Calculated properties

monoclinic (P21/c) HfO2 with Sc on 6.25% of the cation sites and compensating vacancies on 1.56% of the O sites, stress-free, one quasi-random Hf30Sc2O63 cell
functional: HSE06 hybrid DFT
remark: not checked against measurements
theoretical energy gap (counting any defect levels): 5.27 eV